Computed values

formula, space group, system, theory, remark, result
Ba4Nb2TeO12, R3m, "N incorporated on the O sublattice, Wyckoff 9b, (x, y, z) = (0.17, 0.83, 0.33)", r2SCAN with HSE06 band edges, -, (−1/0) thermodynamic transition level above the valence band edge 1.58 eV; (−1/0) thermodynamic transition level below the conduction band edge 2.85 eV
Ca6Sb2AsP, P2_1/c, "Er incorporated on the Ca sublattice, 4e site (0.37, 0.05, 0.25)", r2SCAN+rVV10 with HSE06 band edges, 4f levels left out, (0/+1) thermodynamic transition level above the valence band edge 1.57 eV; (0/+1) thermodynamic transition level below the conduction band edge 0.12 eV
AgCuGa2Se4, I-4, Se self-interstitial, r2SCAN with HSE06 band edges, -, number of unpaired electrons (q = +1) 1; number of unpaired electrons (q = 0) 0.00
Cs4B9S9, P-1, "(1 0 0) facet, top layer Cs3S, then S", r2SCAN, -, mean tensile surface stress (τ11 + τ22)/2 0.3 N/m